DFT results

Crystal & Space group & Functional & Result & measured \\
\hline
BaRh$_{2}$Sb & R-3m & r2SCAN+rVV10 & shear modulus 28.0 GPa; Young's modulus 74.4 GPa; Poisson ratio 0.33; density 7.95 g/cm³; hydrostatic bulk modulus 68.9 GPa; universal anisotropy index 2.2 & - \\
Y$_{2}$SiI$_{2}$ & R-3m & r2SCAN+rVV10 & energy of formation -1.35 eV/atom & - \\
AgNiF$_{6}$ & P2$_{1}$/c & r2SCAN+U shifted to the HSE06 gap & refractive index at 589 nm (at 13° from c) 3.53; refractive index at 589 nm (along b) 3.65; refractive index at 589 nm (at 22° from a) 3.94 & - \\
fluorite PuO$_{2}$ & - & r2SCAN+U & energy of formation -3.61 eV/atom & formation enthalpy -252.8 kcal/mol (298 K) \\
BiSn$_{4}$Te$_{5}$ & I4/m & r2SCAN+rVV10 & interband ε2 (0.5 eV) 59; interband ε2 (0.75 eV) 33; interband ε2 (1 eV) 38; interband ε2 (1.25 eV) 44; interband ε2 (1.5 eV) 74; interband ε2 (2 eV) 33 & - \\
LaZnSn & P6$_{3}$/mmc & DFT-r2SCAN & interband ε2 (0.5 eV) 0.66; interband ε2 (0.75 eV) 8.1; interband ε2 (1 eV) 28; interband ε2 (1.25 eV) 31; interband ε2 (1.5 eV) 31; interband ε2 (2 eV) 22 & - \\
La$_{3}$YAl$_{2}$ & Pmc2$_{1}$ & DFT-r2SCAN & unscreened plasma energy of free electrons 1.93 eV; least unscreened plasma energy over polarisations 1.79 eV; lowest plasmon 11.65 eV; plasmonic quality −ε1/ε2 at 633 nm 0.23; sunlight absorbed by an opaque piece 39 %; daylight through a 10 nm film 21 % & - \\
WRh$_{5}$Pt$_{2}$ & I4/mmm & DFT-r2SCAN & states at the Fermi level per eV per atom of its element (W 5d) 0.21; states at the Fermi level per eV per atom of its element (Rh 4d) 0.66; states at the Fermi level per eV per atom of its element (Pt 5d) 0.55 & - \\